Computed values

Within DFT-PBE, SiC (Imm2) ((001)-plane biaxial strain: -3%) is found to have a d_max from C to its first coordination shell of 1.601 Å and a perpendicular strain ε⊥ along the (001) normal of 1.704 %.
Within DFT (LDA), Mo₂C (Pbcn) is found to have a d_max from C to its first coordination shell of 2.100 Å.
Si₂CSn (Pmm2) (at a pressure of 9 GPa) was studied in DFT-PBE, where its d_max from C to its first coordination shell equals 1.877 Å and its volumetric strain equals -7.596 %.
Within DFT-PBEsol, K2BiCPO7 (P21/m) (+1.5% uniaxial strain along [100]) is found to have a d_max from C to its first coordination shell of 1.325 Å and a strain averaged over the two transverse directions of -0.444 %.
Within DFT-PBE, Ta₂NbCN₂ (Imm2) ((001)-plane biaxial strain: -1%) is found to have a d_max from C to its first coordination shell of 2.181 Å and a perpendicular strain ε⊥ along the (001) normal of 0.733 %.
Within DFT-PBEsol, Si₈C₃Ge₅ (Cm) ((001)-plane biaxial strain: -1.2%) is found to have a d_max from C to its first coordination shell of 2.032 Å and a perpendicular strain ε⊥ along the (001) normal of 1.660 %.
Ta₂W₃CN₄ (Amm2) (uniaxially strained by +1% along [001]) was studied in DFT-PBEsol, where its d_max from C to its first coordination shell equals 2.233 Å and its strain averaged over the two transverse directions equals -0.210 %.
Hf₂Zr₂CN₃ (Imm2) ((010)-plane biaxial strain: -1%) was studied in DFT-PBEsol, where its d_max from C to its first coordination shell equals 2.284 Å and its perpendicular strain ε⊥ along the (010) normal equals 0.375 %.